Computed values

unsupported (010) nanosheet comprising 6 cationic layers of orthorhombic Pca21-ZrO2, polar c direction, nothing adsorbed, each 54 Å² 2×1 cell with 1 O vacancy and 1 Sr in place of Zr, Sr in the second cation plane from the top / LDA on r2SCAN+rVV10 geometries (remark: not checked against measurements) / E_sol (from rock-salt SrO, releasing m-ZrO2) 0.049 eV per Sr / change in vacuum-level offset upon doping (face nearer the dopants minus far face) -0.74 eV